Calculated properties

r2SCAN+rVV10 run on ZB BeO containing 33.3% magnesium (cation basis), stress-free, one quasi-random Be32Mg16O48 cell finished: effective coordination number of Be = 3.9, mean bond length of Be = 1.674 Å, effective coordination number of Mg = 4.0, mean bond length of Mg = 1.919 Å, effective coordination number of O = 3.5, mean bond length of O = 1.714 Å
r2SCAN+rVV10 run on polar orthorhombic (Pca21) Hf0.5Zr0.5O2 with Be on 3.12% of the cation sites and compensating vacancies on 1.56% of the O sites, clamped to the polar phase's (111) plane at 0% biaxial strain, in its own lowest orientation, one quasi-random Zr16Hf15BeO63 cell finished: effective coordination number of Be = 3.0, mean bond length of Be = 1.565 Å, effective coordination number of Hf = 6.7, mean bond length of Hf = 2.128 Å, effective coordination number of Zr = 6.6, mean bond length of Zr = 2.142 Å